DFT results

Q: What does rVV10 give for Ga$_8$TeSe$_7$ [P3m1, no. 156] (+0.75% uniaxial strain along [11-20])?
A: The mean atomic volume is 26.6 Å^3/atom.

Task: estimate the GGA-PBEsol result for Hf$_2$O [P$\bar{3}$m1, no. 164].
Answer: mean atomic volume 14.9 Å^3/atom

Task: estimate the r2SCAN+rVV10 result for Ni$_3$In [Pm$\bar{3}$m, no. 221] (-1% uniaxial strain along [110]).
Answer: mean atomic volume 12.5 Å^3/atom

Q: What does HSE03 give for Ru2PtAl3 [Cmmm] (at 4.5 GPa)?
A: The mean atomic volume is 13.1 Å^3/atom.

Q: What does GGA-PBEsol give for Mg3TaIr4 [P4/mmm]?
A: The mean atomic volume is 14.9 Å^3/atom.

Task: estimate the HSE result for LaYBiTe [Cm].
Answer: mean atomic volume 32.5 Å^3/atom

Task: estimate the PET-MAD-S 1.6 (machine-learned potential) result for Cd$_4$Hg$_2$Se$_2$TeS$_3$ [C2, no. 5] (at 6 GPa).
Answer: mean atomic volume 25.6 Å^3/atom

Task: estimate the PET-OMat-S (machine-learned potential) result for CoAg$_4$Sn [C2/m, no. 12].
Answer: mean atomic volume 17.6 Å^3/atom

Q: What does HSE give for CsC$_2$N$_2$Br [R$\bar{3}$m, no. 166]?
A: The mean atomic volume is 34.7 Å^3/atom.

Task: estimate the BEEF-vdW result for LiYPdPb [F$\bar{4}$3m, no. 216].
Answer: mean atomic volume 20.4 Å^3/atom

Q: What does HSE12s give for Tl2SrSnTe4 [I-42m]?
A: The mean atomic volume is 35.5 Å^3/atom.

Q: What does GAM give for Ta$_3$Pb [P4/mmm, no. 123]?
A: The mean atomic volume is 19.5 Å^3/atom.

Task: estimate the PET-OMat-S (machine-learned potential) result for NbTiMn$_4$ [F$\bar{4}$3m, no. 216].
Answer: mean atomic volume 13.0 Å^3/atom

Q: What does B1WC give for stannite Ag$_2$CdSnSe$_4$?
A: The mean atomic volume is 27.1 Å^3/atom.

Q: What does GGA-PBEsol give for Na$_2$SnZrSe$_3$S [Pm, no. 6]?
A: The mean atomic volume is 23.6 Å^3/atom.

Task: estimate the r2SCAN-L result for MgSnPAs [R3m, no. 160].
Answer: mean atomic volume 26.3 Å^3/atom